First-principles data

SiOCH model surface of methylated a-SiO2 (2.8 Si-CH3/nm², 1.4 OH/nm²), Si2Cl6 adsorbed on a full inhibitor layer of (dimethylamino)trimethylsilane (bound by SiMe3(NMe2) + H* → SiC3H9* + C2H7N; 0.7 per nm²), 1.45 nm² supercell by ωB97M-V//r2SCAN+rVV10 (remark: not checked against measurements; one patch of a glass that a learned potential made; the slab may have a lower form) → molecular ΔE_ads (negative for binding) -0.58 eV